Within PET-OMat-S (machine-learned potential), HfMoN$_2$ (hafnium molybdenum nitride) (space group P$\bar{3}$m1) (-3% (0001) biaxial strain) is found to have a ΔE vs. the undeformed cell of 22.49 meV atom⁻¹ and an average in-plane normal stress (+ tensile, − compressive) of -11.73 GPa.
Within rev-vdW-DF2, AlB2N3 (space group Cm) (+3.6% shear strain between [010] and [100]) is found to have a ΔE vs. the undeformed cell of 1.966 meV atom⁻¹ and a tangential stress of 2.001 GPa.
Within MACE-MPA-0+D3(BJ) (machine-learned potential), yttrium tantalate (space group I$\bar{4}$m2) (+2.4% (001) biaxial strain) is found to have a ΔE vs. the undeformed cell of 12.65 meV atom⁻¹ and an average in-plane normal stress (+ tensile, − compressive) of 5.623 GPa.
InGaAsSb (space group Pmm2) (+0.8% biaxial strain in the (100) plane) was studied in PBEsol, where its ΔE vs. the undeformed cell equals 1.185 meV atom⁻¹ and its average in-plane normal stress (+ tensile, − compressive) equals 0.874 GPa.
Within PBE, Sn$_2$Cs$_2$Cl$_3$Br$_3$ (space group P$\bar{4}$m2) (uniaxial strain ε = +2.4% along [100]) is found to have a ΔE vs. the undeformed cell of 2.598 meV atom⁻¹ and a uniaxial normal stress (compression negative) of 0.904 GPa.
Within r2SCAN+D3(BJ)-ATM, HfZrO4 (space group I-4m2) (+4.5% shear strain between [110] and [001]) is found to have a ΔE vs. the undeformed cell of 2.013 meV atom⁻¹ and a tangential stress of 1.046 GPa.
HfO2 (space group P-3m1) (+1.8% shear strain between [11-20] and [0001]) was studied in PBE+D3(BJ), where its ΔE vs. the undeformed cell equals 0.057 meV atom⁻¹ and its tangential stress equals 0.064 GPa.
In2GaAlO6 (space group R3) (+1.5% uniaxial strain along [11-20]) was studied in PBEsol, where its ΔE vs. the undeformed cell equals 1.819 meV atom⁻¹ and its uniaxial normal stress (compression negative) equals 3.850 GPa.